| Formula | Case | Method | Remark | Result |
|---|---|---|---|---|
| reaction B2* → 2 B* on Si-terminated MnP-type RhSi(011) (axes b < a < c) | - | RPBE//rev-vdW-DF2 | not checked against measurements | Δ_rE for separately adsorbed species 0.81 eV |
| clean W(110) surface | reaction [C5H7O2]* + WCl5 → Cl* + [C5H7O2]WCl4* at a full inhibitor layer of acetylacetone (enol) (bound by Hacac → C5H7O2* + ½ H2; 2.7 per nm²), supercell area of 1.48 nm² | r²SCAN+rVV10 | not checked against measurements | ΔE_r for forming the adsorbed products from the non-interacting reactants -0.96 eV |
| Na₂Si₂O₅ (amorphous) | reaction Na-O + H2O → Na-OH + H-O of one molecule with one Na-O bond, for cleavage of one typical Na–O bond of length 2.2 Å, Na center bound to 6 O, departing O bound to 1 Si and 3 Na, angles at O of 93°, 103° and 124° to the bond | r²SCAN on r²SCAN+rVV10 geometries | the same calculation in r2SCAN+rVV10 missed its lab check on reaction energies; a learned potential made the glass; other bonds change too; the search is unsure in glasses with a metal; the attacked bond doesn't fully break | ΔE_rxn (vs. free molecule + empty glass, negative = favourable) 0.22 eV |
| bare (100) face of TiN | reaction toluidine → C7H8N* + H* (by N-H scission, with the H going to the surface's N; toluidine = p-toluidine), supercell area of 1.16 nm² | rev-vdW-DF2//r²SCAN+rVV10 | not checked against measurements | ΔE_r for forming the adsorbed products from the non-interacting reactants -0.53 eV |
| SiCl₃CH₃* → CH₃* + SiCl₃* on TiSi₂(021) (C49, Si-term., a < c < b) | - | RPBE//rev-vdW-DF2 | not checked against measurements | Δ_rE for separately adsorbed species -0.14 eV |
| reaction Ru(Cp)* → Ru(cyclo[CCHCHCHCH])* + H* on Ru(0001) precovered with 3.9 CN per nm² | A = 1.02 nm² | r²SCAN+rVV10//rev-vdW-DF2 | this method puts whole depositions too far uphill | Δ_rE for separately adsorbed species 0.08 eV |
| (2×1)-reconstructed Si(100) carrying one H on every dimer atom | etch step (*Si)SiH3 + *Si-H → *Si-*Si + SiH4(g), where the two that stay were already bonded before the step (SiH4 leaving, with a neighbour's H; once the site has reacted with 2 H2), cell area 1.18 nm² | rev-vdW-DF2//r²SCAN+rVV10 | not checked against measurements | ΔE_r to the separated products at the best site found 1.40 eV; E_rxn to the adsorbed product state 1.54 eV |
| Ge(100)-2×1:H, with a single H on every dimer atom | reaction Ge-H* + Ge2H6 → Ge-GeH3* + GeH4, supercell area of 1.28 nm² | ωB97M-V//r²SCAN+rVV10 | not checked against measurements | ΔE_r for forming the adsorbed products from the non-interacting reactants -0.50 eV; overall energy change of reaction from isolated reactants to isolated products -0.29 eV; gaseous product desorption energy 0.21 eV |
| the reaction NHN* → N2* + H* on Rh(111) | - | rev-vdW-DF2 | not checked against measurements | Δ_rE for separately adsorbed species -1.06 eV |
| clean Cu(111) surface | reaction Hf(NMe2)4 → C8H23HfN4* + H* (by C-H scission; Hf(NMe2)4 = tetrakis(dimethylamido)hafnium) at a full inhibitor layer of acetylacetone (enol) (bound by Hacac → C5H7O2* + ½ H2; 2.7 per nm²), less one molecule per cell,, supercell area of 1.48 nm² | rev-vdW-DF2//r²SCAN+rVV10 | not checked against measurements; no path to this product was searched; the inhibitors move aside, over an unknown barrier | ΔE_r for forming the adsorbed products from the non-interacting reactants -0.13 eV |
| step AlCl* + H* ⟶ HCl* + Al* on the mixed Al/Ni-terminated NiAl(110) slab | - | r²SCAN+rVV10//rev-vdW-DF2 | this method puts whole depositions too far uphill | Δ_rE for separately adsorbed species 2.60 eV |
| amorphous TiO2 with 4.1 OH per nm² | reaction MoCl5 → MoCl4* + Cl* at a full inhibitor layer of butylphosphonic acid (bound by BuPO3H2 + OH* → PC4H10O3* + H2O; 3.4 per nm²), less one molecule per cell,, 1.46 nm² cell | HSE06-D3(BJ)//r²SCAN+rVV10 | not checked against measurements; one patch of a glass that a learned potential made; the reference layer relaxed to a lower form | ΔE_r for forming the adsorbed products from the non-interacting reactants -0.98 eV |
| the reaction CHCHCHC* → CHCHC* + CH* on Si-terminated Mo3Si(110) | - | optB88-vdW//rev-vdW-DF2 | not checked against measurements | Δ_rE for separately adsorbed species 0.14 eV |
| decomposition step of surface-bound cyclic C(CHCH₂)CHCH(O)CHCHCH to cyclic C(CCH₂)CHCH(O)CHCHCH plus adsorbed H on Mo(111) | - | RPBE//rev-vdW-DF2 | not checked against measurements | Δ_rE for separately adsorbed species 0.06 eV |
| a-Si₃N₄ with an areal density of 4.3 per nm² for NH₂ and 4.3 per nm² for NH | reaction N-H* + MoCp2H2 → N-MoH(C5H5)2* + H2 (MoCp2H2 = bis(cyclopentadienyl)dihydridomolybdenum) at a full inhibitor layer of acetylacetone (enol) (bound by Hacac + NH2* → C5H7O2* + NH3; 3.4 per nm²), less one molecule per cell,, supercell area of 1.16 nm² | HSE06-D3(BJ)//r²SCAN+rVV10 | not checked against measurements; its edge-sharing tetrahedra may be unusually reactive; one patch of a glass that a learned potential made; the slab has a lower form | ΔE_r for forming the adsorbed products from the non-interacting reactants 1.55 eV |
| Cu2O(100) with 5.6 bridging OH per nm² (a model of copper's native oxide) | reaction O-[C3H9Si]* + HfCl4 → O-HfCl3* + [C3H9Si]Cl at a full inhibitor layer of (dimethylamino)trimethylsilane (bound by SiMe3(NMe2) + H* → SiC3H9* + C2H7N; 2.8 per nm²), 1.43 nm² cell | rev-vdW-DF2//r²SCAN+rVV10 | not checked against measurements; other bonds change too | ΔE_r for forming the adsorbed products from the non-interacting reactants 1.32 eV; overall energy change of reaction from isolated reactants to isolated products -0.31 eV |
| reaction Ni(dmap)* → Ni(CH3N(CH3)CH2C(CH3)O)* + H* on Ni(111) | dmap: 1-dimethylamino-2-propoxide | rev-vdW-DF2 | this method puts whole depositions too far uphill | Δ_rE for separately adsorbed species 0.11 eV |
| Ir(111) with 1.0 F/nm² on the terrace | etch step *IrF4 + *F → IrF5(g) (the Ir is an adatom, and takes F from the terrace), cell area 1.02 nm² | r²SCAN+rVV10 | not checked against measurements | ΔE_rxn with the product adsorbed in its lowest-energy form found 0.12 eV |
| amorphous Al₂O₃ surface with an OH density of 7.2 nm⁻² | reaction O-H* + Hf(OiPr)4 → O-Hf(OiPr)3* + iPrOH (Hf(OiPr)4 = tetraisopropoxohafnium), supercell area of 2.22 nm² | ωB97M-V//r²SCAN+rVV10 | not checked against measurements; one patch of a glass that a learned potential made; the slab has a lower form | ΔE_r for forming the adsorbed products from the non-interacting reactants -3.10 eV; overall energy change of reaction from isolated reactants to isolated products -2.29 eV; gaseous product desorption energy 0.81 eV |
| SiHF* -> SiF* + H* on PtSi(011) with Si termination, in the b < a < c setting | - | optB88-vdW//rev-vdW-DF2 | not checked against measurements | Δ_rE for separately adsorbed species -0.38 eV |
| surface reaction CH₂CHCH₂O(ads) + O(ads) → CHCHCH₂O(ads) + OH(ads) on Co(0001) | - | optB88-vdW//rev-vdW-DF2 | not checked against measurements | Δ_rE for separately adsorbed species 0.40 eV |
| migration of the cyclic ligand from Co(cyclo[C(CHCH₃)CHCHCHCH])* onto the Al/Co-terminated CoAl(110) surface, leaving a bare Co adatom | - | optB88-vdW//rev-vdW-DF2 | this method puts whole depositions too far uphill; the program warned about an electronic state | Δ_rE for separately adsorbed species 0.44 eV |
| reaction Rh(Me-amd)* + H* → Rh* + HMe-amd* on Al/Rh-terminated RhAl(110) | HMe-amd: N,N'-dimethylacetamidine, Me-amd: N,N'-dimethylacetamidinate | optB88-vdW//rev-vdW-DF2 | this method puts whole depositions too far uphill | Δ_rE for separately adsorbed species 0.37 eV |
| Mo(NH₃)F₅* → Mo(NH₃)F₄* + F* on the Mo/N-terminated β-Mo₂N(001) surface | - | RPBE//rev-vdW-DF2 | this method puts whole depositions too far uphill | Δ_rE for separately adsorbed species -2.00 eV |
| surface reaction SiH₂N(C(CH₃)(NCH(CH₃)₂))(CH(CH₃)₂)(ads) → iPr-amd(ads) + SiH₂(ads) on the Co/Si termination of CoSi₂(110) | iPr-amd: N,N'-diisopropylacetamidinate | r²SCAN+rVV10//rev-vdW-DF2 | not checked against measurements | Δ_rE for separately adsorbed species -0.28 eV |
| hydrogenated amorphous SiCN with 39 atomic percent hydrogen (simulated as Si₃₆N₂₂C₂₈H₅₄) | reaction Si-CH3 + H2O → Si-OH + CH4 of one molecule with one Si-CH3 bond, single representative site, Si-C length 1.87 Å, attacked Si coordination 1 H + 3 C, leaving C coordination 3 H + 1 Si, angles at C of 105, 113 and 114 deg to the bond | r²SCAN+rVV10 | this method missed its lab check on reaction energies; the glass is a bond-switching model | reaction energy ΔE (from the isolated molecule and bare glass, byproduct released as gas, negative if favorable) -1.27 eV |
| amorphous HfO₂ surface with an OH density of 6.7 nm⁻² | reaction [C6H5S]* + HfCl4 → Cl* + [C6H5S]HfCl3 at a full inhibitor layer of benzenethiol (bound by PhSH + OH* → C6H5S* + H2O; 4.2 per nm²), less one molecule per cell,, supercell area of 1.19 nm² | r²SCAN+rVV10 | not checked against measurements; in the adsorbed product the ligand only bridges to the surface; one patch of a glass that a learned potential made | ΔE_r for forming the adsorbed products from the non-interacting reactants -0.91 eV |
| the reaction cyclo[CH(SiH2)CHCHCHCH]* → (Cp)* + SiH2* on Si-terminated ZrSi2(021) (axes c < a < b) | - | rev-vdW-DF2 | not checked against measurements | Δ_rE for separately adsorbed species -0.24 eV |
| reaction Ni(dmap)* → Ni(CH3N(CH3)CHCH(CH3)O)* + H* on Si-terminated NiSi2(111) | dmap: 1-dimethylamino-2-propoxide | optB88-vdW//rev-vdW-DF2 | this method puts whole depositions too far uphill | Δ_rE for separately adsorbed species 0.45 eV |
| reaction CH3C(CH2)CH2* → tmm* + H* on Si-terminated tetragonal MoSi2(112) | tmm: trimethylenemethane | r²SCAN+rVV10//rev-vdW-DF2 | not checked against measurements | Δ_rE for separately adsorbed species -0.25 eV |
| hydroxylated m-ZrO₂(1̄11) (4.5 bridging OH nm⁻²) | etch step *Zr + *OH + HCl(g) → *Zr-Cl + H2O(g) (HCl turning OH into H2O), cell area 1.33 nm² | HSE06-D3(BJ)//r²SCAN+rVV10 | not checked against measurements | ΔE_r from isolated reactants to desorbed products -0.69 eV; overall reaction energy at the most favorable site found, separated reactants to separated products -0.79 eV; energy of the adsorbed product state with respect to the separated reactants -1.90 eV; energy change on desorption of the gaseous product 1.21 eV |
| Al(C₂H₅)Br₂(a) → AlBr₂(a) + C₂H₅(a) at the Al-terminated Al₃Ta(110) surface | - | r²SCAN+rVV10//rev-vdW-DF2 | this method puts whole depositions too far uphill | Δ_rE for separately adsorbed species 0.62 eV |